First-principles data

(100) ordered CdS$_{0.4}$Se$_{0.6}$ surface (space group Imm2), slab thickness = 8.5 Å by HSE06 hybrid DFT => EA 4.01 eV
YPt2Al3 (space group P-3m1) by HISS (remark: doubtful) => average DOS within approximately ±0.4 eV of the Fermi level 0.289 states/eV per atom
CdSnGePAs (space group P1), S substituting for As, 1 in 7 by HSE06 hybrid DFT => average DOS within approximately ±0.4 eV of the Fermi level 0.105 states/eV per atom
ordered PbSbO$_{2}$I$_{0.5}$Cl$_{0.5}$ (space group Amm2) by AM05 => electron band mass 0.36 m0
(11$\bar{2}$0) ordered Mg$_{0.2}$Zn$_{0.8}$S$_{0.8}$Te$_{0.2}$ surface (space group R3m), slab thickness = 5.9 Å by HSE06 hybrid DFT => EA 3.05 eV
(11$\bar{2}$0) LiBeAs surface (space group P6$_{3}$mc), slab thickness = 7.7 Å by HSE06 hybrid DFT => calculated min. direct gap 1.758 eV
Cu$_{2}$NiAsS$_{4}$ (space group I$\bar{4}$2m), copper-site cobalt (Co$_\text{Cu}$), 1/8 substitution by r2SCAN meta-GGA => average DOS within approximately ±0.4 eV of the Fermi level 0.548 states/eV per atom
LiMnSb (space group P4/nmm), neutral antisite lithium on the manganese sublattice (Li$_\text{Mn}$), 24-atom simulation cell, with respect to the elemental phases by PET-OMat-S (machine-learned potential) => formation energy -1.52 eV
ordered Hg$_{0.25}$Zn$_{0.75}$Se (space group Pmn2$_{1}$) by HSE06 hybrid DFT => ΔE$_{f}$ -0.72 eV atom⁻¹
(110) Y$_{2}$ZrSb$_{3}$ surface (space group I4/mmm), slab thickness = 12.0 Å by r²SCAN+SOC (remark: doubtful: it includes the strain energy of another functional's geometry) => surface formation energy 0.52 J m-2
ordered Co$_{2}$HfSi$_{1.5}$Ge$_{0.5}$ (space group Amm2) by HISS+SOC => calculated band-gap energy 0.00 eV
AuNiSb (space group F-43m), (110) surface, 4.2 Å film by HISS+SOC => average DOS within approximately ±0.2 eV of the Fermi level 0.498 states/eV per atom
Zr$_{6}$Al$_{2}$P (space group P$\bar{6}$2m) by DFT-LDA => calculated band-gap energy 0.00 eV
ZrSc$_{2}$Ir$_{6}$Co$_{3}$ (space group C2/m) by DFT (PBEsol) => average DOS within approximately ±0.4 eV of the Fermi level 1.139 states/eV per atom, spin polarisation near the Fermi level -14.90 %, Voigt–Reuss–Hill shear modulus 118.7 GPa, isotropic Young's modulus in the Voigt–Reuss–Hill (VRH) scheme 306.4 GPa, max. Γ phonon freq. (computed cell) 294.1 cm-1, largest atomic spin magnetic moment 0.447 Bohr magnetons
CuGeAsS (space group R3m), arsenic-site phosphorus (P$_\text{As}$), 12.5% P doping by r2SCAN meta-GGA => a 3.832 Å, cell parameter along the c axis 18.77 Å, mean distance between the dopant and its 4 nearest neighbours 2.357 Å, relative change in mean atomic volume -0.834 %
FeSi$_{2}$ (iron disilicide) (space group P4/mmm), silicon-site rhodium (Rh$_\text{Si}$), 1/16 substitution by r2SCAN meta-GGA => average DOS within approximately ±0.4 eV of the Fermi level 0.322 states/eV per atom
(001) SrAuP surface (space group P2$_{1}$3), slab thickness = 13.1 Å by HSE06 hybrid DFT => surface formation energy 0.76 J m-2
VSe$_{2}$ (vanadium(IV) selenide) (space group R3m), two-dimensional structure, 2 ML by r²SCAN+rVV10 => net magnetic moment μ 0.33 μB/atom
PdPt$_{3}$Cu$_{4}$ (space group Im$\bar{3}$m) by r²SCAN+SOC => volume per atom 13.3 Å^3/atom
LaZnGe (space group Cmcm) by DFT-LDA => average DOS within approximately ±0.4 eV of the Fermi level 0.577 states/eV per atom
CdO, (10-10) film, about 13 Å thick, with Te for the outermost O by HSEsol (remark: doubtful: this k-mesh is coarse for a metal) => electron work function 4.23 eV
Pd$_{5}$Al$_{2}$ (space group C2/c) by r²SCAN+SOC (remark: doubtful: it includes the strain energy of another functional's geometry) => ΔE$_{f}$ -0.68 eV atom⁻¹
inverse Heusler Fe$_{2}$CoSi, cobalt-site rhodium (Rh$_\text{Co}$), 1/8 substitution by HSE06 hybrid DFT (remark: doubtful: the cells may be in different spin or electronic states, so their differences needn't come from the stated change) => average DOS within approximately ±0.4 eV of the Fermi level 0.305 states/eV per atom, spin polarisation near the Fermi level -19.62 %, total magnetization of the cell 49.41 Bohr magnetons
PdNi$_{4}$, (110) surface slab, parent-cubic {210} orientation, thickness of about 8 Å, with replacement of the outermost nickel by platinum by DFT (PBEsol) => mean nearest-neighbour distance 2.452 Å, thickness excluding van der Waals radii 7.297 Å, nearest-neighbour separation between a substitutional atom and the host film 2.459 Å